DFT results

## triclinic C18H14N8 in P-1, No. 2
r2SCAN+rVV10 results
E(VB) − E(VB−1): 0.42 eV

## tetragonal V4CrMn3 in P4/mmm, No. 123
DFT (r2SCAN) results
bulk modulus B0: 100 GPa

## L12 PdAu3 in Pm-3m, No. 221
DFT (r2SCAN) results
reflectivity at 450 nm: 54 %
reflectivity at 550 nm: 51 %
reflectivity at 633 nm: 59 %
reflectivity at 650 nm: 60 %

## rhombohedral Cs2RbPbF6 in R-3m, No. 166
DFT (r2SCAN) results
cell volume per atom: 24.4 A^3/atom

## orthorhombic Co5Al6 in Immm, No. 71
DFT (r2SCAN) results
fractional change in magnetic moment per fractional change in volume: 12.7
hydrostatic bulk modulus: 150 GPa

## trigonal NaLi2GdBi2 in P-3m1, No. 164
DFT (r2SCAN) results
EFG Vzz (Bi): 4.60 ×10²¹ V/m²
ηQ(Bi): 0.04
Bi NQCC (absolute value): 47.0 MHz
highest-frequency Bi NQR line: 7.83 MHz

## Cs2Li2CeSe4 in C2/m
r2SCAN+rVV10 results
me* along b: 20 mₑ

## monoclinic Ni3Zn2B in C2/m, No. 12
DFT (r2SCAN) results
CIELAB lightness: 77
color coordinate a*: 3
yellowness (b*): 6
C* (CIELAB color): 7

## monoclinic ammonium heptafluoroprotactinate ((NH4)2PaF7) in P21/c, No. 14
r2SCAN+rVV10 results
Pa 5f orbital occupancy per atom: 1.2
occupied Pa 5f band center relative to the valence band maximum: -1.66 eV
F 2p orbital occupancy per atom: 5.5
occupied F 2p band center relative to the valence band maximum: -1.36 eV

## Li2Cu2O(SO4)2 in P42/m
r2SCAN+U results
Cu 3d orbital occupancy per atom: 9.2
occupied Cu 3d band center relative to the valence band maximum: -3.12 eV
S 3p orbital occupancy per atom: 1.2
occupied S 3p band center relative to the valence band maximum: -6.69 eV
O 2p orbital occupancy per atom: 5.0
occupied O 2p band center relative to the valence band maximum: -3.36 eV

## hexagonal UOs3B2 in P6/mmm, No. 191
DFT (r2SCAN) results
magnitude of ms(U) with SOC: 1.25 μ_B

## tetragonal Ra2SrOsO6 in I4/m, No. 87
DFT (r2SCAN) results
density of states at the Fermi level with spin-orbit coupling: 0.41 per eV per atom

## tetragonal CeMnGe in P4/nmm, No. 129
DFT (r2SCAN) results
average Bader charge of Ce: 1.15 e
average Bader charge of Mn: 0.38 e
average Bader charge of Ge: -1.54 e

## orthorhombic Ta3Br7 in Cmce, No. 64
hybrid DFT (HSE06) results
calculated band gap: 1.72 eV

## rhombohedral NiAl2Se4 in R-3m, No. 166
r2SCAN+rVV10 results
mn* parallel to the (001) plane: 1.4 mₑ

## tetragonal ZrRh3In2 in P4/mmm, No. 123
DFT (r2SCAN) results
calculated band gap: 0.00 eV